DFT results

4H-silicon carbide, defect pair of a missing silicon atom and carbon on the silicon site (VSi–CSi), 4H polytype, charge -3, spin 1/2, on the hexagonal site of Si and the quasi-cubic site of Si, about Cs symmetry, nucleus: C with 3 Si at 1.77 to 1.78 Å, 3.42 Å from the atom with the most spin, mean of 2 alike
functional: DFT-HSE06
isotropic HFCC for ¹³C: 8.71 MHz
dipolar ¹³C hyperfine coupling constant T (A∥ = a_iso + 2T): 2.92 MHz
Voronoi spin population of the atom: 0.029 electrons
net s-electron spin within the atom's projector augmented-wave sphere: 0.002 electrons
l = 1 component of the spin population in the atom's PAW sphere: 0.015 electrons

C (Fd-3m), N on C's site next to a vacancy of C, charge -2, spin 1/2, about Cs symmetry, nucleus: C with 4 C at 1.48 to 1.55 Å, 1.48 Å from the atom with the most spin, mean of 2 alike
functional: DFT-HSE06
isotropic HFCC for ¹³C: -15.7 MHz
dipolar ¹³C hyperfine coupling constant T (A∥ = a_iso + 2T): 0.90 MHz
Voronoi spin population of the atom: -0.005 electrons
net s-electron spin within the atom's projector augmented-wave sphere: -0.002 electrons
l = 1 component of the spin population in the atom's PAW sphere: -0.010 electrons